{"formula": "LaYSnI2", "sg": "P2/m", "xc": "r2SCAN", "D_calc [g/cc]": 5.04, "signed distance to the hull of all other phases (positive above) [meV atom⁻¹]": 11, "energy of cohesion [eV atom⁻¹]": 4.14}
{"formula": "ZnMgBaAs2", "sg": "P4_2/mmc", "xc": "r2SCAN", "D_calc [g/cc]": 5.15, "signed distance to the hull of all other phases (positive above) [meV atom⁻¹]": 16, "energy of cohesion [eV atom⁻¹]": 3.17}
{"formula": "In2CdRbP3", "sg": "P6_3/mmc", "xc": "r2SCAN", "D_calc [g/cc]": 4.56, "signed distance to the hull of all other phases (positive above) [meV atom⁻¹]": 33, "energy of cohesion [eV atom⁻¹]": 2.78}
{"formula": "Cu2TiZr", "sg": "P3m1", "xc": "r2SCAN", "D_calc [g/cc]": 7.07, "signed distance to the hull of all other phases (positive above) [meV atom⁻¹]": 57, "energy of cohesion [eV atom⁻¹]": 4.64, "N(EF) [per eV per atom]": 0.79}
{"formula": "K2CuTaSe4", "sg": "Fddd", "xc": "r2SCAN+rVV10", "D_calc [g/cc]": 4.66, "signed distance to the hull of all other phases (positive above) [meV atom⁻¹]": -9, "energy of cohesion [eV atom⁻¹]": 4.23}
{"formula": "Ga8Pt9Y2", "sg": "R-3m", "xc": "r2SCAN", "D_calc [g/cc]": 12.99, "energy of cohesion [eV atom⁻¹]": 5.13, "N(EF) [per eV per atom]": 0.44}
{"formula": "barium metaniobate (BaNb2O6)", "sg": "P2_1/c", "experiment": "BaNb2O6 (phase not stated): density 5.44 g/cm³", "xc": "PBE", "D_calc [g/cc]": 5.39, "signed distance to the hull of all other phases (positive above) [meV atom⁻¹]": -42, "energy of cohesion [eV atom⁻¹]": 6.71}
{"formula": "Mo2MnO4", "sg": "R-3m", "xc": "r2SCAN+U", "D_calc [g/cc]": 5.88, "signed distance to the hull of all other phases (positive above) [meV atom⁻¹]": -40}
{"formula": "IrPr3SrP3", "sg": "R-3m", "xc": "PBEsol", "D_calc [g/cc]": 6.04, "N(EF) [per eV per atom]": 0.39}
{"formula": "TiLiTe2", "sg": "P-3m1", "xc": "r2SCAN+D4", "D_calc [g/cc]": 5.47, "signed distance to the hull of all other phases (positive above) [meV atom⁻¹]": 0, "N(EF) [per eV per atom]": 0.29}
{"formula": "V3O6(AsO4)", "sg": "P-4m2", "xc": "r2SCAN+rVV10", "D_calc [g/cc]": 3.73, "signed distance to the hull of all other phases (positive above) [meV atom⁻¹]": 14, "energy of cohesion [eV atom⁻¹]": 5.50}
{"formula": "Cu2Ni5Y12", "sg": "Imm2", "xc": "r2SCAN", "D_calc [g/cc]": 5.44, "signed distance to the hull of all other phases (positive above) [meV atom⁻¹]": 49, "energy of cohesion [eV atom⁻¹]": 4.45, "N(EF) [per eV per atom]": 1.05}